| crystal | space group | method | compression modulus [GPa] |
|---|---|---|---|
| SrCd2PbTeSe3 | Pm | PET-OMAD-S (machine-learned potential) | 40 |